formula, system, theory, remark, electromechanical coupling kt² [%]
wurtzite GaN with Fe on 16.7% of the cation sites, "stress-free, one quasi-random Ga40Fe8N48 cell", DFT (r2SCAN), not checked against measurements; an electronic state is unsure, 1.3
In-La co-doped wurtzite AlN with 16.7% In and 16.7% La on the cation sites, "stress-free, one quasi-random Al32In8La8N48 cell", DFT (PBEsol), the same calculation in r2SCAN+rVV10 missed its lab check, 4.6
Ca-Ti co-doped wurtzite Al0.67Sc0.33N with 8.33% Ca and 8.33% Ti on the cation sites, "stress-free, one quasi-random Al24Sc16Ti4Ca4N48 cell", hybrid DFT (HSE06), the same calculation in r2SCAN+rVV10 missed its lab check; functionals disagree widely, 27.7
Ca-Nb co-doped wurtzite GaN with 25% Ca and 12.5% Nb on the cation sites, "stress-free, one quasi-random Ga30Ca12Nb6N48 cell", r2SCAN+rVV10, not checked against measurements; functionals disagree widely, 0.4
wz-ZnO with a cation-site Cd concentration of 25%, "(0001) film at -3% biaxial strain, one quasi-random Zn36Cd12O48 cell", DFT (r2SCAN), not checked against measurements, 4.5
Na-Al co-doped wurtzite ZnO with 25% Na and 25% Al on the cation sites, "stress-free, one quasi-random Zn24Na12Al12O48 cell", hybrid DFT (HSE06), not checked against measurements, 14.5